trigonal Rb2ZrF6 (space group P-3m1, no. 164) by PBE0 -> calculated E_g^dir 10.00 eV, crystal density 3.84 g/cm3, energy relative to competing phases -8 meV atom⁻¹
triclinic RuP3 (space group P-1, no. 2) by HSE06 with spin-orbit coupling -> offset of the smallest direct gap above the band gap from the HSE06 hybrid functional with spin-orbit interaction 0.18 eV
KSnI3 (space group Pnma) by DFT-HSE06 -> calculated E_g 2.70 eV
hexagonal NaCuMnSe2 (space group P6_3mc, no. 186) by DFT-r2SCAN -> crystal density 4.71 g/cm3, energy relative to competing phases 16 meV atom⁻¹, cohesion energy 3.49 eV per atom
rhombohedral EuTa4C3N2 (space group R-3m, no. 166) by DFT-r2SCAN -> B_0 277 GPa
orthorhombic EuSc2ThO6 (space group Pmn2_1, no. 31) by DFT-r2SCAN -> crystal density 7.19 g/cm3, energy relative to competing phases 44 meV atom⁻¹, cohesion energy 7.09 eV per atom
tetragonal Mg2VPt3 (space group P4/mmm, no. 123) by DFT-r2SCAN -> cell volume per atom 15.2 A^3/atom
elpasolite Rb2NaCrF6 by r2SCAN+U -> crystal density 4.04 g/cm3, energy relative to competing phases -69 meV atom⁻¹
NiFeGa2S5 (space group R3m) by r2SCAN+rVV10 -> E_form -0.67 eV per atom
tetragonal Tl4SnTe3 (space group I4/mcm, no. 140) by DFT-HSE06 -> calculated E_g^dir 0.22 eV
tetragonal Be11C4N2 (space group I4/mmm, no. 139) by DFT-r2SCAN -> cell volume per atom 7.3 A^3/atom
triclinic Rb6Ni5Mn6O23 (space group P1, no. 1) by r2SCAN+U -> E_form -1.59 eV per atom
Ni15O16 (space group Cmmm) by r2SCAN+U -> crystal density 6.52 g/cm3, Fermi-level density of states 0.18 per eV per atom
orthorhombic CoAsO4 (space group Cmcm, no. 63), transition: Néel by r2SCAN+U fit to orders, Monte Carlo -> antiferromagnetic ordering temperature T_N by total-energy mapping 95 K
monoclinic CsLiCoS2 (space group P2_1/c, no. 14) by DFT-r2SCAN -> E_form -1.15 eV per atom
hexagonal RaBa2Cl6 (space group P-62m, no. 189) by r2SCAN0 -> calculated E_g 6.93 eV
orthorhombic YZnInS4 (space group Imma, no. 74) by DFT-HSE06 -> calculated E_g^dir 1.62 eV
Hf2Zr2Cu (space group I4/mmm), no spin by DFT-PBE -> cell volume per atom 20.6 A^3/atom
hexagonal Cs2KAs (space group P6_3/mmc, no. 194) by r2SCAN+rVV10 -> Debye-averaged speed of sound 1.54 km s⁻¹, longitudinal sound velocity along the fastest direction 2.61 km s⁻¹, slowest speed of sound in any crystal direction 1.29 km s⁻¹, Z_ac (polycrystalline) 9.2 MRayl, κ_min (Cahill, 300 K) 0.24 W/m·K
monoclinic NaBeAsO4 (space group Pc, no. 7) by DFT-r2SCAN -> net magnetic moment μ 0.00 μB per atom
NdAl2Si2 (space group P-3m1) by DFT-PBE -> crystal density 3.99 g/cm3, energy relative to competing phases 9 meV atom⁻¹, Fermi-level density of states 0.35 per eV per atom
NiMn(CN)2 (space group R-3m) by DFT-r2SCAN -> E_form 0.15 eV per atom
Ti2Ta2GaC3 (space group P63/mmc) by DFT-r2SCAN -> net magnetic moment μ 0.00 μB per atom
trigonal As (space group P-3m1, no. 164) by DFT-r2SCAN -> net magnetic moment μ 0.00 μB per atom